Computed values

## rhombohedral BaTiO<sub>3</sub>, Pt<sub>i</sub>, chemical potentials referenced to the elemental phases
r2SCAN with HSE06 band edges results
remark: a lower state may be missing; not checked against measurements
formation energy with Fermi level in mid gap: 4.11 eV
most stable charge with Fermi level in mid gap: 2 e

## surface reaction Pt(CH<sub>2</sub>CHCH<sub>2</sub>)<sub>2</sub>(ads) + O(ads) → Pt(CH<sub>2</sub>CHCH<sub>2</sub>)(CH<sub>2</sub>CCH<sub>2</sub>)(ads) + OH(ads) on Pt(111)
harmonic transition-state theory on optB88-vdW//rev-vdW-DF2 results
remark: the same calculation in rev-vdW-DF2 missed its lab check on barriers
log10 of the forward rate constant in s⁻¹ (200 °C, per site at unit coverages): 0.5
log10 of the forward rate constant in s⁻¹ (300 °C, per site at unit coverages): 2.8
log10 of the forward rate constant in s⁻¹ (400 °C, per site at unit coverages): 4.5
log10 of the backward rate constant in s⁻¹ (300 °C, per site at unit coverages): 2.7